Computed values

PBEsol ΔSCF on r²SCAN+rVV10 geometries predicts that a C atom (in C4H10Al; bonded to 3 H and C; one of 2 alike) of reacted AlEt3 (split into C4H10AlF (with F from the slab, on F) and C2H5 (on Si)) on F-terminated Si(100)-(2×1) (one F per dimer atom) (areal coverage of 0.85 per square nanometer) (remark: its lab check passed, but had no case like this; other products may be lower) has a C 1s core-level binding energy (CLBE, from the surface's pre-adsorption vacuum level, aligned to one measured peak) of 290.06 eV.
ωB97M-V//ωB97X-D3(BJ) predicts that the gas-phase dissociative ionization e⁻ + TiCl3(hfac) → TiCl3⁺ + hfac + 2 e⁻ (hfac: hexafluoroacetylacetonato) (remark: not checked against measurements) has a thermodynamic threshold energy at 0 K of 12.69 eV.
rev-vdW-DF2 + harmonic transition-state theory predicts that migration of atomic nitrogen out toward the stepped (321) face of molybdenum (6 N* per cell, areal density 10.8 nm⁻², weakest-binding N emerging from its minimum-energy site ≤ 2.15 Å deep to its minimum-energy surface site, other N* staying adsorbed) (remark: not checked against measurements; metastable, as a structure with another adatom moved lies lower; a whole plane shifted sideways, so it may depend on the slab's size) has a log₁₀(k/s⁻¹) at 200 °C of -0.8, a log₁₀(k/s⁻¹) at 300 °C of 1.6 and a log₁₀(k/s⁻¹) at 400 °C of 3.3.
r²SCAN predicts that N occupying the oxygen site in amorphous 1:4:1 In-Ga-Zn oxide (O site, first coordination shell in the undefected structure: 3 Ga at 1.85, 1.91, 2.01 Å) (remark: a learned potential made the glass; not checked against measurements, and a related check on crystals missed; the RPA puts such levels lower in energy; one site in one model; includes a lasting rearrangement of the glass) has a (+1/-1) CTL below the CBM of 0.53 eV.